Compound, System, Method, Remark, "Log10 of the equilibrium fractional coverage by the intact molecule, ignoring reactions (250 °C)"
"amorphous SiO2 with 4.1 OH per nm², carrying the product of Ru(chd)(CO)3 → Ru(chd)(CO)2* + CO", "H2 adsorbed, A = 1.45 nm², P = 10 Pa", transition-state theory on optB88-vdW//r2SCAN+rVV10, not checked against measurements; one patch of a glass that a learned potential made; the precursor's own reaction is doubtful; the slab has a lower form, -7.3